compound  case  functional  remark  decadic logarithm of the rate coefficient in s⁻¹ for reaction out of the adsorbed state at 250 °C
a-SiO2 with a surface OH coverage of 4.1 per nm²  reaction Mo(MeCp)(CO)2(NO) → Mo(MeCp)(CO)(NO)* + CO (Mo(MeCp)(CO)2(NO) = dicarbonyl(methylcyclopentadienyl)(nitrosyl)molybdenum), lateral cell area 1.45 nm², under 10 Pa of gas  transition-state theory on ωB97M-V//r2SCAN+rVV10  r2SCAN+rVV10 missed its lab check on sticking probabilities; a lower path may exist; one patch of a glass that a learned potential made; the slab has a lower form; with estimated vibrations  -4.0